Calculated properties

rhombohedral strontium gold oxide SrAuO₂ [R3̄m, No. 166] by HSE06 -> electronic density of states near the Fermi level (within about 0.4 eV) 1.069 states/eV per atom
orthorhombic V-Pd-Ni compound V₂PdNi [Cmmm, No. 65] by LDA -> electronic density of states near the Fermi level (within about 0.4 eV) 0.988 states/eV per atom
orthorhombic tungsten molybdenum silicide W₄MoSi₁₀ [Immm, No. 71], neutral missing Si atom (next to 1 Mo, 5 Si and 4 W), 30-atom cell by PBEsol -> electronic density of states near the Fermi level (within about 0.4 eV) 0.326 states/eV per atom
hexagonal La-Ir-Al compound LaIr₂Al₃ [P6/mmm, No. 191], neutral Al self-interstitial, 36-atom cell by PBEsol -> electronic density of states near the Fermi level (within about 0.4 eV) 0.535 states/eV per atom